When a 2D sheet of PtSnS₄ [#12] (1 layer thick) is calculated with vdW-DF, the electron effective mass is 0.60 m_0.

When a 2D sheet of TlF-I (1 layer thick) is calculated with DFT-PBE, the electron effective mass is 0.37 m_0.

When Rb4SrMgZn2F12 [I4/mmm] is calculated with revPBE+D3(BJ), the electron effective mass is 0.57 m_0.

When AgCu₃O₂ [#166] is calculated with DFT-r2SCAN, the electron effective mass is 1.17 m_0.